Simulation summary

crystal  symmetry  system  method  remark  result
V3Nb2Ta2C7  R-3m, no. 166  -  r2SCAN+SOC  doubtful: it includes the strain energy of another functional's geometry  formation energy from the elements -0.62 eV per atom
B11 TiAu  P4/nmm  Mo substituting for Au, 1 in 16  HSE12s  -  mean density of states in a window of roughly ±0.4 eV centred on EF 0.416 states/eV per atom
RhTi2N(11-20) surface  R-3m, no. 166  8.7 Å thick layer  HISS  -  WF 3.52 eV
RuTiSr2O6  Fm-3m, no. 225  -  r2SCAN+D3(BJ)-ATM  doubtful  mean density of states in a window of roughly ±0.4 eV centred on EF 0.230 states/eV per atom